β-Si3N4 (0001) with surface densities of 6.0 nm⁻² for NH2 and 6.0 nm⁻² for NH, surface N atom (bonded to H and Si, and to Si of the adsorbate; donating an H bond to N; level with the adsorbate-free surface's top heavy atom) beside the adsorbed product of the step N-SiH3* + H → N-SiH2* + H2 (earlier: SiH3(NiPr2) binds at N-H and loses NiPr2 as HNiPr2), θ = 0.67 nm⁻²
functional: r2SCAN+rVV10
remark: the product may have lower forms
bond distance R(N–H): 1.02 Å
bond distance R(N–Si): 1.73 Å
r(N_surf–Si_ads): 1.71 Å
H···acceptor distance of the hydrogen bond donated to N: 2.01 Å

amorphous SiO2 bearing 4.1 OH groups per square nanometer, N atom (in a molecule with no bond to the surface; bonded to H, C and N; donating an H bond to O) of intact adsorbed 1,2,4-triazole, θ = 0.69 nm⁻²
functional: r2SCAN+rVV10
remark: one small patch, and a learned potential made the glass; the surface is metastable, as it has a lower form
bond distance R(N–H): 1.02 Å
bond distance R(N–C): 1.33 Å
bond length d(N-N): 1.35 Å
H···acceptor distance of the hydrogen bond donated to O: 1.92 Å
height along the surface normal, measured from the adsorbate-free slab's topmost heavy atom: -0.3 Å

AlN(10-10) with one NH2 on each surface Al atom and one H on each surface N atom, surface N atom (bonded to H and Al, and to Hf of the adsorbate; accepting an H bond from N; level with the adsorbate-free surface's top heavy atom) beside the adsorbed product of the step N-H* + Hf(NMe2)4 → N-Hf(NMe2)3* + HNMe2, θ = 1.08 nm⁻²
functional: r2SCAN+rVV10
remark: the product may have lower forms
bond distance R(N–H): 1.02 Å
bond distance R(N–Al): 1.81 Å
r(N_surf–Hf_ads): 2.09 Å
hydrogen-bond distance to the H of the donor N–H group: 2.28 Å

bare Ru(0001), N atom (bonded to 3 H, and to Ru of the surface) of intact adsorbed NH3, coverage 0.99 per nm²
functional: r2SCAN+rVV10
bond distance R(N–H): 1.02 Å
N–Ru bond length to the surface: 2.20 Å
height along the surface normal, measured from the adsorbate-free slab's topmost heavy atom: 2.2 Å

amorphous Al2O3 with 7.2 F per nm², N atom (bonded to H and 2 C, and to Al of the surface) of intact adsorbed HNMe2, coverage 0.90 per nm²
functional: r2SCAN+rVV10
remark: one small patch, and a learned potential made the glass; the surface is metastable, as it has a lower form
bond distance R(N–H): 1.02 Å
minimum bond distance r_min(N–C): 1.48 Å
distance from N to its farthest bonded C neighbor: 1.49 Å
N–Al bond length to the surface: 2.01 Å
height along the surface normal, measured from the adsorbate-free slab's topmost heavy atom: 0.3 Å

adsorbate-free Mo (110) facet, N atom (bonded to 2 H and N, and to Mo of the surface; one of 2 alike) of intact adsorbed N2H4, θ = 0.89 nm⁻²
functional: r2SCAN+rVV10
bond distance R(N–H): 1.02 Å
bond length d(N-N): 1.46 Å
N–Mo bond length to the surface: 2.29 Å
height along the surface normal, measured from the adsorbate-free slab's topmost heavy atom: 2.3 Å

adsorbate-free Ir (111) facet, N atom (bonded to H, C and N) of intact adsorbed benzotriazole, θ = 0.98 nm⁻²
functional: r2SCAN+rVV10
bond distance R(N–H): 1.02 Å
bond distance R(N–C): 1.39 Å
bond length d(N-N): 1.40 Å
height along the surface normal, measured from the adsorbate-free slab's topmost heavy atom: 2.6 Å